Calculated properties

r2SCAN with HSE06 band edges gives PdTe deposited on 6H-SiC(0001) (remark: this method failed its lab check) a Φ_Bn of 0.91 eV and a Φ_Bp of 2.00 eV.
dielectric-dependent PBE0 predicts that the GaN–amorphous GexTi1−xO2 (x = 0.9) interface (remark: a learned potential made the glass) has a calculated band gap of the dielectric of 6.745 eV.
r2SCAN with HSE06 band edges predicts that Ru3Pt on amorphous HfO2 (remark: a learned potential made the glass; doubtful) has a Φ_Bp of 3.297 eV.
r²SCAN predicts that oxygen on an interstitial interface site of a ScSi(010) film on Si(001) (0.42 x 10^14 cm^-2) (remark: an idealized interface; this method failed its lab check) has a segregation energy from bulk Si of -1.13 eV and an impurity segregation energy (interface minus bulk ScSi) of -0.07 eV.
r2SCAN+rVV10 with HSE06 band edges predicts that Sr3As4(010) on top of RbSmO2(0001) (remark: 4f levels left out) has a valence band offset of Sr3As4 with respect to RbSmO2 of -0.45 eV and a conduction band offset of Sr3As4 with respect to RbSmO2 of -4.21 eV.
r2SCAN+rVV10 predicts that R-3m PtCoO2(01-12) on Immm Nb3B4(011) has a work of separation W_sep of 3.74 J/m2, a minimum atom–atom distance between film and substrate of 2.00 angstrom and a V_CPD of 0.71 eV.
r2SCAN with HSE06 band edges gives the GaN(000-1)–amorphous SiO2 interface (remark: a learned potential made the glass; doubtful; this method missed its lab check) an IPE barrier Φ_e of 4.95 eV.
r2SCAN+rVV10 predicts that the Ti(10-11)–single-layer MoSSe (S side down) interface (remark: the sheet didn't stay whole) has a rigid work of separation of 3.715 J/m2, an interlayer distance of 1.58 angstrom, a WF of the contact of 4.054 eV and a vacuum level with the sheet relative to that without it of 0.387 eV.